Computed values

Br4CaGa2 in Cmmm by HSE06 => calculated band gap 2.44 eV
K2Mo5S6V in Pm by GGA-PBE => calculated band gap 0.00 eV
BiHK2 in Pnma by r²SCAN => magnetic moment 0.00 μB/atom
C15b Laves phase CaMgNi4 by r²SCAN => share of sunlight that a flat surface absorbs 35 %, plasmonic quality −ε1/ε2 at 555 nm 0.61, reflectance at 555 nm 62 %, transmittance of daylight through a film 10 nm thick 30 %, contrast of the reflectance between polarisations at 555 nm 0 points, ratio of the second-greatest to the greatest of the three principal plasma energies 1